Simulation summary

* ordered Ge0.2Si0.8 (space group R3m, #160), neutral vacant Si site (Va_{Si}) (site 1 of 8), 40 atoms/cell: DFT-LDA calculated gap between filled and empty levels 0.000 eV
* ordered CdS0.25Se0.25Te0.5 (space group R3m, #160), Cd-site Ga (Ga_{Cd}) (next to 3 Se and 1 Te), 1 out of 16: r2SCAN meta-GGA lattice constant a 4.442 Å, lattice constant c 43.47 Å, mean distance from the doped site to its 4 nearest neighbours 2.614 Å, change in volume per atom -0.287 %
* InSe (space group R3m, #160), two-dimensional crystal, 1L: PET-OMAD-S+D3(BJ) (machine-learned potential) energy of formation -0.32 eV/atom
* ScSbSeTe2 (space group R3m), I substituting for Te (next to 3 Sc), 1 in 14: DFT-LDA (remark: doubtful: it includes the strain energy of another functional's geometry) substitution energy -0.63 eV